Computed values

When Ca on the Al site adjacent to a N-site vacancy in wurtzite aluminum nitride (charge +1, spin 1/2, about Cs symmetry, nucleus: Al with 3 N at 1.82 to 1.84 Å, 3.75 Å from the atom with the most spin) is calculated with r2SCAN on HSE06 geometries, the e²qQ/h of ²⁷Al is 24.5 MHz and the net spin within the atom's Voronoi cell is 0.057 electrons.
When Hf on the Al site adjacent to Hf on the Al site in α-aluminum oxide (R-3c) (charge -1, spin 1/2, about Ci symmetry, nucleus: Al with 6 O at 1.85 to 1.99 Å, 3.57 Å from the atom with the most spin, mean of 2 alike) is calculated with r2SCAN on HSE06 geometries, the e²qQ/h of ²⁷Al is -3.96 MHz and the net spin within the atom's Voronoi cell is 0.002 electrons.